DFT results

According to HSE06 hybrid DFT, trigonal Sr2(CN2)F2 (space group P-3m1, trigonal) has a calculated energy gap of 5.00 eV.
According to HSE06 hybrid DFT, orthorhombic Na2LiI3 (space group Immm, orthorhombic) has a calculated energy gap of 4.88 eV.
At the r2SCAN meta-GGA level, hexagonal Mg4NiCu (space group P6222, hexagonal) shows a calculated energy gap of 0.00 eV.
According to HSE06 hybrid DFT, monoclinic Li3PmTm2Te6 (space group C2/m, monoclinic) (remark: 4f levels left out) has a calculated energy gap of 1.54 eV.
At the r2SCAN+rVV10 level, orthorhombic BaSb2Te4 (space group Cmcm, orthorhombic) shows a calculated energy gap of 0.26 eV.
According to r2SCAN meta-GGA, hexagonal Zr5NiSb3 (space group P63/mcm, hexagonal) has a calculated energy gap of 0.00 eV.
According to HSE06 hybrid DFT, cubic TiFeRuSn (space group F-43m, cubic) has a calculated energy gap of 0.08 eV.
At the HSE06 hybrid DFT level, tetragonal LiAlO2 (space group P41212, tetragonal) shows a calculated energy gap of 6.55 eV.
According to HSE06 hybrid DFT, monoclinic AuGa5Te8 (space group C2, monoclinic) has a calculated energy gap of 0.58 eV.
According to GW (G0W0@r2SCAN), monoclinic Bi2(SeO3)2(SeO4) (space group C2/c, monoclinic) has a calculated energy gap of 5.79 eV.
According to r2SCAN meta-GGA, tetragonal TiW8 (space group I4/mmm, tetragonal) has a calculated energy gap of 0.00 eV.
According to HSE06 hybrid DFT, C14H20BClFeOSn (space group P-1) has a calculated energy gap of 4.50 eV.
According to r2SCAN+rVV10, YPtBi (space group F-43m) has a calculated energy gap of 0.00 eV.
According to HSE06 hybrid DFT, triclinic Cu4W3MoO16 (space group P1, triclinic) has a calculated energy gap of 3.40 eV.
At the r2SCAN meta-GGA level, GdAgGe (space group P-62m) shows a calculated energy gap of 0.00 eV.
At the r2SCAN+rVV10 level, tetragonal Cs2UTe4 (space group I4/mmm, tetragonal) shows a calculated energy gap of 0.00 eV.